Calculated properties

* monoclinic LiO12P4Sm (C2/c): DFT-r2SCAN calculated density 3.48 g/cm^3, formation energy with respect to competing phases -21 meV/atom
* KGeCl3 (R3c): r2SCAN+rVV10 calculated density 2.53 g/cm^3, formation energy with respect to competing phases 36 meV/atom, cohesive energy per atom 3.29 eV per atom
* cubic In2Se4Zn (Fd-3m): r2SCAN+rVV10 calculated density 5.90 g/cm^3, cohesive energy per atom 3.25 eV per atom; vs measured: In2Se4Zn (defect chalcopyrite, I-4): density = 5.44 g/cm³
* A15 GaNb3 (Pm-3n): DFT-r2SCAN calculated density 8.42 g/cm^3, formation energy with respect to competing phases 44 meV/atom, electronic density of states at the Fermi level N(EF) 1.51 per eV per atom
* beta-CdO4U: r2SCAN+D4 calculated density 8.11 g/cm^3, formation energy with respect to competing phases -62 meV/atom
* rhombohedral Li4Ni3Zn3 (R-3m): DFT-r2SCAN calculated density 5.45 g/cm^3, cohesive energy per atom 2.58 eV per atom, electronic density of states at the Fermi level N(EF) 0.439 per eV per atom
* orthorhombic Ag2Br2HgSe (Cmc2_1): r2SCAN+rVV10 calculated density 6.83 g/cm^3, formation energy with respect to competing phases 24 meV/atom, cohesive energy per atom 2.49 eV per atom
* cubic AcI (Fm-3m): DFT-r2SCAN calculated density 7.83 g/cm^3, formation energy with respect to competing phases 321 meV/atom, cohesive energy per atom 3.31 eV per atom, electronic density of states at the Fermi level N(EF) 0.80 per eV per atom
* Sr4Pt4GeP3 (P-6m2): DFT-r2SCAN calculated density 7.97 g/cm^3, formation energy with respect to competing phases 35 meV/atom, cohesive energy per atom 4.82 eV per atom, electronic density of states at the Fermi level N(EF) 0.48 per eV per atom
* wurtzite-derived BeN2Si: optB86b-vdW calculated density 3.21 g/cm^3, formation energy with respect to competing phases -155 meV/atom; vs measured: density = 3.24 g/cm³ (298 K, X-ray)
* orthorhombic As2BaZn4 (Cmmm), nonmagnetic calculation: DFT-r2SCAN calculated density 6.38 g/cm^3, cohesive energy per atom 2.41 eV per atom, electronic density of states at the Fermi level N(EF) 0.214 per eV per atom
* Ca3InAs3 (Pnma): DFT-r2SCAN calculated density 4.21 g/cm^3, formation energy with respect to competing phases -16 meV/atom, cohesive energy per atom 3.66 eV per atom
* triclinic AgBrI (P-1): DFT (LDA) calculated density 6.18 g/cm^3, electronic density of states at the Fermi level N(EF) 0.53 per eV per atom
* monoclinic B2Rb2Se7 (C2/c): r2SCAN+rVV10 calculated density 4.09 g/cm^3, formation energy with respect to competing phases -12 meV/atom, cohesive energy per atom 3.63 eV per atom
* rhombohedral GaPtRh3Si3 (R3): DFT-PBE calculated density 9.92 g/cm^3, formation energy with respect to competing phases 62 meV/atom, cohesive energy per atom 5.58 eV per atom, electronic density of states at the Fermi level N(EF) 0.15 per eV per atom
* cubic RuTa2Tc (Fm-3m): DFT-r2SCAN calculated density 14.75 g/cm^3, formation energy with respect to competing phases 32 meV/atom, cohesive energy per atom 7.59 eV per atom, electronic density of states at the Fermi level N(EF) 0.68 per eV per atom